Computed values

DFT-LDA run on Ca2AgCu2 [C2/c] finished: computed bandgap energy = 0.00 eV
r2SCAN+SOC run on Ti4AlCN2 [P6_3/mmc] finished: electronic density of states near the Fermi level (within about 0.4 eV) = 0.393 states/eV per atom
rVV10 run on arsenic pentasulfide [C2/c], substitutional selenium impurity at the sulfur site (site 2 of 3), with 5% selenium finished: computed max. energy gap near EF = 0.976 eV, computed occupied-unoccupied gap = 0.976 eV [experimental value: undoped As2S5 (amorphous): optical gap = 2.2 eV (optical absorption edge)]
DFT (PBEsol) run on barium zincate [Cmcm], neutral interstitial lithium, 32-atom supercell, referenced to the pure elements finished: formation energy = 1.48 eV
DFT (r2SCAN) run on HfNi4Ga3 [P4/mmm] finished: computed bandgap energy = 0.00 eV
SCAN run on Tl2ReBr6 [C2/m] (remark: not the ground state; doubtful) finished: directionally averaged hole effective mass (harmonic mean) = 1.519 m0
HISS run on InAlAsSb(11-20) [R3m], 8.6 Å thick layer finished: computed smallest direct gap = 2.004 eV
r2SCAN+SOC run on ScZrTe [P4/nmm], (101) surface, 10.9 Å film finished: computed bandgap energy = 0.00 eV
DFT-LDA run on TaMo(100) [C2/m], 15.9 Å thick layer (remark: doubtful) finished: electronic density of states near the Fermi level (within about 0.2 eV) = 0.715 states/eV per atom
vdW-DF-cx run on B11 TiAg, substitutional indium impurity at the titanium site, substitution level 1/16 finished: electronic density of states near the Fermi level (within about 0.4 eV) = 0.598 states/eV per atom
GAM run on MgMoRh2 [P4/mmm], Cd substituting for Mg, 1 in 8 finished: energy of substitution = 0.54 eV
DFT (r2SCAN) run on MgNi4Ga3(10-10) [R-3m], 4.7 Å thick layer finished: average nearest-neighbour interatomic distance = 2.364 Å, shortest interatomic contact = 2.259 Å